Simulation summary

1. Sc3Hf2ZrP6 (C2/m, monoclinic): r2SCAN formation energy -1.60 eV/atom
2. Bi2Sn3Sb6 (R3m, rhombohedral): SevenNet-l3i5 (machine-learned potential) formation energy 0.00 eV/atom
3. YMn2Si2 (I4/mmm, tetragonal): mBEEF (remark: doubtful) formation energy -0.54 eV/atom
4. aluminum vanadate (Cmcm, orthorhombic): SCAN (remark: doubtful: it includes the strain energy of another functional's geometry) formation energy -2.89 eV/atom